crystal & case & theory & remark & result \\
\hline
isolated slab with 5 metal-atom layers built from bulk P42/nmc ZrO2 in the (101) orientation & Miller indices based on a 3.6 × 3.6 × 5.2 Å unit cell, each surface carrying 4 extra O in peroxide form per 45 Å² cell & r²SCAN+rVV10 & not checked against measurements & mean bond length of oxygen with 3 cation neighbours on the face of higher vacuum level E_vac 2.08 Å; average net Bader charge of O with 3 cation neighbors at the face with the higher E_vac -1.29 e; mean bond length of oxygen with 4 cation neighbours on the face of higher vacuum level E_vac 2.23 Å; average net Bader charge of O with 4 cation neighbors at the face with the higher E_vac -1.35 e; mean bond length of peroxide O bound to 2 cations (at the face with the higher vacuum level) 2.21 Å; mean Bader charge of peroxide O bound to 2 cations (at the face with the higher vacuum level) -0.64 e \\
free-standing (110) slab of monoclinic (P21/c) Hf0.5Zr0.5O2 with 8 cation layers & Hf/Zr/Hf/Zr plane sequence, 2 O replaced per side per 38 Å² cell, with 2 F for every O removed & r²SCAN+rVV10 & not checked against measurements & mean bond length of oxygen with 3 cation neighbours on the face of higher vacuum level E_vac 2.08 Å; average net Bader charge of O with 3 cation neighbors at the face with the higher E_vac -1.30 e \\
freestanding HfO2 membrane with (111) faces and 5 cation layers, derived from the cubic Fm-3m polymorph & at +3% biaxial strain, bare, held to its symmetry & r²SCAN+rVV10 & not checked against measurements; keeps its phase only while its symmetry is held & average metal–oxygen bond distance for surface O bonded to 3 cations 2.24 Å; average Bader charge on surface O atoms bonded to 3 cations -1.35 e; average metal–oxygen bond distance for surface O bonded to 4 cations 2.19 Å; average Bader charge on surface O atoms bonded to 4 cations -1.34 e \\
free-standing wurtzite (P6_3mc) ZnO(10-10) slab with 8 cation layers & clean slab & r²SCAN+rVV10 & not checked against measurements & average metal–oxygen bond distance for surface O bonded to 3 cations 1.89 Å; average Bader charge on surface O atoms bonded to 3 cations -1.22 e; average metal–oxygen bond distance for surface O bonded to 4 cations 1.95 Å; average Bader charge on surface O atoms bonded to 4 cations -1.25 e \\